{"formula": "a-InGaZnO4 at a low density of 4.75 g/cm³", "case": "metal atom (of those within 4 Å) whose 1s level changes most at interstitial H (charge +1)", "xc": "r²SCAN", "remark": "such values missed their lab check; a learned potential made the glass; some sites aren't minima in HSE06; some sites include a lasting rearrangement of the glass", "size of the quadrupole coupling C_Q of ⁶⁷Zn (mean over 12 sites where that is Zn) [MHz]": 36.2, "size of the quadrupole coupling C_Q of ⁶⁷Zn (lowest of 12 sites where that is Zn) [MHz]": 9.4, "size of the quadrupole coupling C_Q of ⁶⁷Zn (highest of 12 sites where that is Zn) [MHz]": 55.7, "scatter (1σ) of the size of the quadrupole coupling C_Q of ⁶⁷Zn (over 12 sites where that is Zn) [MHz]": 16.7, "size of the quadrupole coupling C_Q of ⁶⁷Zn (mean over the 5 sites where it's bonded to 3 O) [MHz]": 50.1}
{"formula": "indium zinc oxide (amorphous, 5 In per 1 Zn)", "case": "nearest metal to an H on metal at an O vacancy holding one H (charge +1)", "xc": "r²SCAN", "remark": "such values missed their lab check; a learned potential made the glass; some sites include a lasting rearrangement of the glass", "size of the quadrupole coupling C_Q of ⁶⁷Zn (mean over 7 sites where that is Zn) [MHz]": 16.1, "size of the quadrupole coupling C_Q of ⁶⁷Zn (lowest of 7 sites where that is Zn) [MHz]": 12.6, "size of the quadrupole coupling C_Q of ⁶⁷Zn (highest of 7 sites where that is Zn) [MHz]": 20.6, "scatter (1σ) of the size of the quadrupole coupling C_Q of ⁶⁷Zn (over 7 sites where that is Zn) [MHz]": 3.7}